Computed values

Within AM05, CdSn3Se4 (P4/mmm) is found to have a theoretical E_gap of 0.00 eV.

AuAsO2 (P21/m) (-1.6% biaxial strain in the (001) plane) was studied in HSE06, where its theoretical E_gap equals 2.38 eV.

Within HSE06, Zn4TeS3 (P63mc) is found to have a theoretical E_gap of 2.70 eV.

Within SOGGA11-X, YAgO2 (P63/mmc) (under an applied pressure of 16 GPa) is found to have a theoretical E_gap of 6.17 eV.

Pd3Au (I4/mmm) was studied in SCAN+rVV10, where its theoretical E_gap equals 0.00 eV.

CsRb5Au2Br4 (C2/m) was studied in DSH+SOC, where its theoretical E_gap equals 4.76 eV.

Within PBEsol, ZrAl3-type Pd3In (I4/mmm) (ε_[001] = -1%, uniaxial) is found to have a theoretical E_gap of 0.00 eV.

InAl4P5 (R3m) was studied in r2SCAN+D3(BJ), where its theoretical E_gap equals 1.39 eV.